Computed values

Within DD-RSH-CAM, TiMgN₂ (No. 166) is found to have a calculated band gap of 1.53 eV.
Within HSE, In₆P₃BiSb₂ (No. 156) is found to have a formation energy of -0.18 eV/atom.
BeZnSe2 (I-42d) was studied in LDA, where its volume equals 18.8 Å³/atom.
Within TASK, SnPb₃S₂Se₂ (No. 166) (remark: doubtful) is found to have a hole mass (harmonic mean over directions) of 0.146 m_e.
Within PBEsol+SOC, AlOsMn (No. 129) (+1% [100] uniaxial strain) is found to have a density of states within about 0.2 eV of the Fermi level of 0.898 states/eV per atom.
Within r²SCAN, LaCdSi (I41md) (remark: without LO-TO splitting) is found to have a highest zone-center phonon of 310 cm-1.
Within vdW-DF2, IrMoVTa (No. 216) is found to have a volume of 16.4 Å³/atom.
Within GGA-PBEsol, Mg3ZnO4 (Pmmm) (at 8 GPa) (remark: without LO-TO splitting) is found to have a highest zone-center phonon of 593 cm-1.
K2TeBr4I2 (C2/m) was studied in LDA, where its hole mass (harmonic mean over directions) equals 1.249 m_e.
ZnPtNb (No. 187) was studied in GGA-PBEsol, where its resistivity times mean free path, ρλ (mean over directions) equals 11.40 10⁻¹⁶ Ω m², its resistivity times mean free path, ρλ (in the basal plane) equals 17.61 10⁻¹⁶ Ω m², its resistivity times mean free path, ρλ (along c) equals 6.688 10⁻¹⁶ Ω m², its Poisson's ratio (Hill average) equals 0.301, its longitudinal speed of sound in a polycrystal equals 5.160 km/s and its transverse speed of sound in a polycrystal equals 2.753 km/s.
ZnAu₂Sc₃ (No. 123) was studied in AM05, where its volume equals 18.6 Å³/atom.
MoZr (No. 129) was studied in HSE (remark: doubtful), where its mean Fermi velocity equals 4.362 10⁵ m/s.
AlGaInBSb₄ (No. 16) was studied in PET-MAD-S 1.6 (machine-learned potential), where its shear modulus (Hill average) equals 31.73 GPa, its Young's modulus (Hill average) equals 80.26 GPa, its highest zone-centre vibration of the computed cell equals 457.6 cm⁻¹, its energy of mixing from Ga2AlBSb4 and In2AlBSb4 in the P-42m structure equals 9.971 meV/atom, its Poisson's ratio (Hill average) equals 0.265 and its Vickers hardness (empirical estimate) equals 4.791 GPa.
Within GGA-PBEsol, SnCaNa₂STe₃ (No. 8) ((100)-plane biaxial strain: +3%) (remark: doubtful) is found to have a mean electronic relative permittivity of 5.121 and a long-wavelength refractive index (mean over directions) of 2.263.
Y₂GaInN₄ (No. 160) (+3.6% [112̄0] uniaxial strain) was studied in r²SCAN, where its volume equals 16.0 Å³/atom.
Within EAM (force field), NiW (No. 63) (remark: without LO-TO splitting) is found to have a highest zone-center phonon of 265 cm-1.
SnMgAsP (No. 24) (fixed MgGeAsP cell) was studied in r²SCAN, where its mean distance to the nearest neighbour equals 2.459 Å and its mean distance from the Sn site to its 4 nearest neighbours equals 2.486 Å.
Within r²SCAN, BeAg2GeSe4 (I-4) is found to have a lattice constant a of 5.936 Å, a lattice constant c of 10.45 Å, a density of 5.533 g/cm³ and a mean distance to the nearest neighbour of 2.362 Å.
TiS (No. 62) (fixed TiSe cell) was studied in r²SCAN, where its mean distance to the nearest neighbour equals 2.462 Å and its mean distance from the S site to its 6 nearest neighbours equals 2.628 Å.
rock-salt CdS (Fm-3m) (+2% biaxial strain in the (001) plane, other dimensions held) was studied in SCAN0, where its calculated smallest direct gap equals 3.411 eV. Experiment gives unstrained CdS (P63mc) a band gap of 2.4 eV (bulk).
Within vdW-DF-C09, ScYAsTe (No. 160) is found to have a volume of 24.3 Å³/atom.
Within GGA-PBEsol, Au₆PdCa (No. 139) is found to have an elastic constant C33 of 179.1 GPa, an elastic constant C44 of 47.01 GPa, a Poisson's ratio (Hill average) of 0.382, a longitudinal speed of sound in a polycrystal of 3.449 km/s, a transverse speed of sound in a polycrystal of 1.506 km/s and an elastic Debye temperature of 195.4 K.
Within r²SCAN, MgZn₂Rh₄Ti (No. 123) (fixed TiRh₄Zn₂Al cell) is found to have a calculated band gap of 0.00 eV.
Within HSE12s, AlCuNiTi (No. 216) is found to have a lowest optical phonon at the zone centre (negative if imaginary) of 133.4 cm⁻¹.
CuAgZnPd (No. 99) was studied in PET-OMAD-S (machine-learned potential), where its elastic constant C44 equals 78.96 GPa and its Poisson's ratio (Hill average) equals 0.396.
chalcopyrite InAgS₂ was studied in HSE, where its calculated band gap equals 1.55 eV. As measured, it has a band gap of 1.9 eV (chalcopyrite, 298 K, low-temperature form).
Within LDA, SrCuSb (P-6m2) is found to have a lowest optical phonon at the zone centre (negative if imaginary) of 82.67 cm⁻¹.
ZnAuZrMg (No. 216) was studied in HSE, where its volume equals 18.2 Å³/atom.
Within PBEsol+DMFT, AuCoSr₄ (No. 123) is found to have a largest lasting moment of a d shell in the paramagnet of 1.030 μB, a largest instantaneous moment of a d shell of 1.383 μB and a mass enhancement of the quasiparticles of 2.135.
Mo₂NbHfN₄ (No. 10) (fixed HfZrMo₂N₄ cell) was studied in GGA-PBEsol, where its electron-phonon coupling constant λ equals 0.803 and its electrons' mean free path at 300 K equals 3.055 nm.
Within GGA-PBEsol, FeNbP (No. 216) is found to have a lowest optical phonon at the zone centre (negative if imaginary) of 296.8 cm⁻¹ and a birefringence (extraordinary less ordinary index) of 0.000.
K₂CsBr₃ (No. 139) was studied in DD-r²SCANH, where its calculated smallest direct gap equals 7.455 eV.